Calculations on NiPa4O10 [P-1, no. 2] with r2SCAN+U yield a calculated E_g (insulating spin channel) of 2.92 eV.

Calculations on AgFe3(CO3)4 [R32, no. 155] with r2SCAN+U yield a crystallographic density D_x of 4.10 g/cm^3.